Calculated properties

r2SCAN+rVV10 with HSE06 band edges gives orthorhombic aluminum tantalate (010) on a tetragonal copper gallium sulfide (101) substrate a valence band offset of AlTaO<sub>4</sub> with respect to CuGaS<sub>2</sub> of -2.74 eV and a conduction band offset of AlTaO<sub>4</sub> with respect to CuGaS<sub>2</sub> of 0.0606 eV. r2SCAN+rVV10 gives orthorhombic GeAsSe (001)/hexagonal zinc oxide (10-10) a work of separation of 0.459 J/m^2, a shortest nearest-neighbor distance across the interface of 2.70 angstrom and a dipole-induced potential shift at the interface of -0.612 eV. r2SCAN+rVV10 predicts that C49 zirconium disilicide (010)/body-centered cubic tantalum (100) has a work of separation of 4.53 J/m^2, a shortest nearest-neighbor distance across the interface of 2.47 angstrom and a junction contact potential of 1.35 eV. r2SCAN+rVV10 with HSE06 band edges predicts that Fm-3m Pt(100) on P4/mmm TlAlF4(001) (remark: this method failed a lab check: a barrier's change between two metals on one substrate) has an n-type Schottky barrier height of 2.91 eV and a p-type Schottky barrier height of 2.35 eV. r2SCAN+rVV10 gives rhombohedral double perovskite Ba<sub>2</sub>BiSbO<sub>6</sub> (01-12)/monoclinic gallium oxide (100) a shortest nearest-neighbor distance across the interface of 1.89 angstrom. hybrid DFT (HSE06) predicts that In5P3S3 [Pmm2] has a calculated band gap of 1.7 eV. r2SCAN+rVV10 gives Fm-3m NbC(100) on Pm-3m Sc3InN(100) a work of separation of 3.77 J/m^2, a shortest nearest-neighbor distance across the interface of 2.24 angstrom and a junction contact potential of 0.259 eV. r2SCAN+rVV10 predicts that ε-Cu<sub>15</sub>Si<sub>4</sub> (100)/cubic zinc telluride (100) has a shortest nearest-neighbor distance across the interface of 2.39 angstrom and a dipole-induced potential shift at the interface of 0.369 eV. r2SCAN+rVV10 with HSE06 band edges predicts that tetragonal Ba<sub>2</sub>ZrO<sub>4</sub> (001) on a cubic silicon (110) substrate, lattice match 2 has a valence band offset of Ba<sub>2</sub>ZrO<sub>4</sub> with respect to Si of -2.79 eV and a conduction band offset of Ba<sub>2</sub>ZrO<sub>4</sub> with respect to Si of 0.706 eV. r2SCAN+rVV10 predicts that the interface between cobalt aluminide (110) and tantalum nitride (110) (rock salt type) has a vertical distance across the interface of 2.13 angstrom. r2SCAN+rVV10 gives tetragonal titanium aluminide (110)/cubic VFeSb (100) a shortest nearest-neighbor distance across the interface of 2.47 angstrom and a dipole-induced potential shift at the interface of 0.408 eV. r2SCAN+rVV10 with HSE06 band edges predicts that P63/mmc MnTe(10-12) on Pmn21 Cu2MgSiS4(110) has a valence band offset of MnTe with respect to Cu<sub>2</sub>MgSiS<sub>4</sub> of 0.963 eV and a conduction band offset of MnTe with respect to Cu<sub>2</sub>MgSiS<sub>4</sub> of -1.08 eV.